1. CoSbOF<sub>5</sub> (space group P2/c): r2SCAN+U max. atomic moment 2.57 Bohr magnetons, magnetization 0.00 T, E(lowest non-FM order) − E(FM) -8 meV per magnetic atom
2. BeCr<sub>2</sub>TiO<sub>6</sub> (space group R3): r2SCAN+U max. atomic moment 2.41 Bohr magnetons, magnetization 0.00 T, E(lowest non-FM order) − E(FM) -1 meV per magnetic atom
3. Mn<sub>2</sub>O<sub>3</sub>(OH) (space group Pmc2<sub>1</sub>): r2SCAN+U max. atomic moment 3.30 Bohr magnetons, magnetization 0.00 T, E(lowest non-FM order) − E(FM) -19 meV per magnetic atom
4. Na<sub>3</sub>Mn<sub>2</sub>O<sub>5</sub> (space group P-1): r2SCAN+U max. atomic moment 3.30 Bohr magnetons, magnetization 0.00 T, E(lowest non-FM order) − E(FM) -6.3 meV per magnetic atom
5. Na<sub>2</sub>NiFeO<sub>4</sub> (space group P2/m): r2SCAN meta-GGA max. atomic moment 3.84 Bohr magnetons, magnetization 0.44 T, abs((N_↑ − N_↓)/(N_↑ + N_↓)) at E<sub>F</sub> 100 %, E(lowest non-FM order) − E(FM) -41 meV per magnetic atom
6. CoMnO(AsO<sub>4</sub>) (space group C2/c): PBE+U max. atomic moment 3.52 Bohr magnetons, magnetization 0.83 T, E(lowest non-FM order) − E(FM) 7 meV per magnetic atom
7. CoIr2Zn (space group P-6m2): DFT (PBEsol) max. atomic moment 1.88 Bohr magnetons, magnetization 0.57 T, abs((N_↑ − N_↓)/(N_↑ + N_↓)) at E<sub>F</sub> 2 %, E(lowest non-FM order) − E(FM) 18 meV per magnetic atom
8. Sc<sub>3</sub>Fe<sub>8</sub>Al (space group P3m1): r2SCAN meta-GGA max. atomic moment 2.54 Bohr magnetons, magnetization 0.00 T, abs((N_↑ − N_↓)/(N_↑ + N_↓)) at E<sub>F</sub> 0.0 %, E(lowest non-FM order) − E(FM) -5 meV per magnetic atom